First-principles data

When the Ag5BaZn2(010) surface (Immm, #71) (thickness t = 11.4 Å) is calculated with r2SCAN, the mean distance to the nearest neighbour is 2.699 Å, the distance between the film's outermost nuclei is 10.13 Å and the shortest distance between two atoms is 2.539 Å.

We ran HSE03 on AlBaPdSr (R3m, #160) and found that its calculated band gap is 0.00 eV.

When a (100) surface slab of magnesium tin nitride (~9 Å slab cut parallel to {10-10} of the hexagonal parent structure, with Ge occupying the outermost Sn sites) is calculated with r2SCAN, the calculated band gap is 1.08 eV.

When the Ba3Ge2Zn4(010) surface (C2/m, #12) (thickness t = 4.4 Å) is calculated with PET-OMAD-S (machine-learned potential), the surface energy is 0.67 J/m².

We ran PBEsol on V2Pd3Au3 (Fmmm) and found that its density of states within about 0.4 eV of the Fermi level is 1.058 states/eV per atom, its spin polarisation near the Fermi level is 88.28 %, its highest zone-centre vibration of the computed cell is 217.2 cm⁻¹ and its largest spin moment on one atom is 2.224 μB.

We ran r2SCAN on Al2WZn (I4/mmm, #139) and found that its lattice constant a is 3.765 Å and its lattice constant c is 8.233 Å.

When the Ni8Pt(110) surface (I4/mmm, #139) (thickness t = 10.6 Å) is calculated with HSE06, the calculated band gap is 0.00 eV.

When InGaS3 (Cc) is calculated with PET-OMat-S+D3(BJ) (machine-learned potential), the formation energy is -0.69 eV per atom.

We ran r2SCAN on the neutral nitrogen vacancy in GeMn6N2Zn (P4/mmm, #123) (relative to the pure elements, supercell of 40 atoms) and found that its formation energy is 1.59 eV.

We ran EV93 on In3Se (R-3m) and found that its density of states within about 0.2 eV of the Fermi level is 0.385 states/eV per atom and its mean Fermi velocity is 8.784 10⁵ m/s.

We ran SCAN+rVV10 on gallium at the silicon position (4-fold site) in Pt2PuSi2 (P4/nmm, #129) (with 25% gallium) (remark: not the ground state) and found that its density of states within about 0.4 eV of the Fermi level is 1.794 states/eV per atom, its spin polarisation near the Fermi level is 73.45 %, its net spin moment of the cell is 10.79 μB and its largest spin moment on one atom is 5.243 μB.

We ran OFR2 on BaGeNi2 (R-3m, #166) and found that its calculated band gap is 0.00 eV.